According to HSE06@PBE, the (100) surface of rutile SnO2 (space group P42/mnm) (4.8 Å film) has a conduction band minimum below the vacuum level of 6.02 eV. Experiment gives SnO2 (P42/mnm) an electron affinity of 4.8 eV.